Q: What does r2SCAN+rVV10 give for a t-Hf$_{0.5}$Zr$_{0.5}$O$_2$ (110) slab in vacuum (P42/nmc, 6 cation layers) (indices defined for lattice constants 3.6, 3.6, 5.2 Å, hafnium and zirconium occupying alternate planes, double-sided adsorption with 4 H$_2$O per side in a 26 Å² cell) (remark: not checked against measurements)?
A: The mean effective coordination number CN_eff for cation plane 1 from the top surface and its counterpart from the bottom surface is 7.7, the mean effective coordination number CN_eff for cation plane 2 from the top surface and its counterpart from the bottom surface is 6.3 and the mean effective coordination number CN_eff for cation plane 3 from the top surface and its counterpart from the bottom surface is 6.8.

Task: estimate the r2SCAN+rVV10 result for an M-phase (P21/c) HfO$_2$ ($\bar{1}$11) film with 5 layers of metal ions and vacuum on both sides (H$_2$O coverage of 4 per 44 Å² on each side) (remark: not checked against measurements; some molecules are loosely bound and turn easily; sensitive to the arrangement of H).
Answer: effective coordination number (ECoN) of cation layer 1 from the higher-vacuum-level surface 6.7, effective coordination number (ECoN) of cation layer 2 from the higher-vacuum-level surface 6.8, effective coordination number (ECoN) of cation layer 3 from the higher-vacuum-level surface 6.8, effective coordination number (ECoN) of cation layer 4 from the higher-vacuum-level surface 6.8 and effective coordination number (ECoN) of cation layer 5 from the higher-vacuum-level surface 6.7